Task: estimate the r2SCAN+rVV10 result for an α-PbO2-type TiO2 supercell (8 formula units) containing 2 Lu on the Ti sublattice and 1 oxygen vacancy (most stable configuration found, fully relaxed cell, P1 symmetry) (remark: not checked against measurements; the α-PbO2-type cell is probably only metastable; the α-PbO2-type cell may be better seen as another phase, as it has trigonal-prismatic sites; the α-PbO2-type cell is partly reconstructed; the α-PbO2-type cell's phonons weren't tested).
Answer: maximum deviation of the atoms from their ideal crystallographic positions 1.32 Å